Calculated properties

C10H18AgN3O6 (No. 2)
functional: r2SCAN+rVV10 shifted to the HSE06 gap
onset of direct absorption at 10 per μm: 2.57 eV
direct absorption at 589 nm: 7.6 per μm

RbMnP2O7 (P21/c)
functional: r2SCAN+U shifted to the HSE06 gap
onset of direct absorption at 10 per μm: 4.81 eV

RbCuTe (P-6m2, no. 187)
functional: r2SCAN+rVV10 shifted to the HSE06 gap
onset of direct absorption at 10 per μm: 2.89 eV
direct absorption at 589 nm: 4.9 per μm

CaAgBiF6 (#102)
functional: r2SCAN shifted to the HSE06 gap + SOC
onset of direct absorption at 10 per μm: 5.72 eV